DFT results

Q: What does HSE06 give for the (010) face of monoclinic In$_{4}$NP$_{2}$As [#8] (film 10.1 angstroms in thickness)?
A: The electron affinity is 4.3 eV.